Compound & Symmetry & System & Theory & Remark & Result \\
\hline
Ag2PdSnF8 & P-1 & holes & r²SCAN+SOC & The undoped crystal's own electrons and holes change the coefficient by 10 μV/K or more up to 10¹⁸ per cm³ at 900 K, and the second set's often at heavier doping and lower temperature too. Those values hang on the gap, and on giving electrons and holes the same relaxation time. r2SCAN usually makes a gap too narrow. HSE06 gives these bands a gap of 2.94 eV; The holes are so heavy that they may hop rather than move in bands, which the calculation assumes & thermoelectric power (TEP) at room temperature with doping of 1e+18 per cubic centimetre 776 uV/K; thermoelectric power (TEP) at room temperature with doping of 1e+19 per cubic centimetre 577 uV/K; thermoelectric power (TEP) at room temperature with doping of 1e+20 per cubic centimetre 379 uV/K; thermoelectric power (TEP) at room temperature with doping of 1e+21 per cubic centimetre 179 uV/K \\
ordered ZrSe1.5S1.5 & No. 6 & - & r²SCAN and r²SCAN+rVV10 & - & highest polar LO phonon frequency 530 1/cm \\
InMo3Se3 & No. 176 & conduction electrons & r²SCAN+SOC & The undoped crystal's own electrons and holes change the coefficient by 10 μV/K or more up to 10²⁰ per cm³ at 300 K, up to 10²⁰ at 600 K and up to 10²¹ at 900 K, and the second set's often at heavier doping and lower temperature too. Those values, of which some even have their sign reversed, hang on the overlap, and on giving electrons and holes the same relaxation time. r2SCAN can close a real gap. HSE06 gives these bands no gap & thermoelectric power (TEP) at 900 K with doping of 1e+18 per cubic centimetre -4 uV/K; thermoelectric power (TEP) at 900 K with doping of 1e+19 per cubic centimetre -4 uV/K; thermoelectric power (TEP) at 900 K with doping of 1e+20 per cubic centimetre -4 uV/K; thermoelectric power (TEP) at 900 K with doping of 1e+21 per cubic centimetre -15 uV/K \\
Ca3(BO3)As & P63/mmc & electrons & HSE06+SOC & - & thermoelectric power (TEP) at 600 K with doping of 1e+18 per cubic centimetre -454 uV/K; thermoelectric power (TEP) at 600 K with doping of 1e+19 per cubic centimetre -266 uV/K; thermoelectric power (TEP) at 600 K with doping of 1e+20 per cubic centimetre -148 uV/K; thermoelectric power (TEP) at 600 K with doping of 1e+21 per cubic centimetre -98 uV/K \\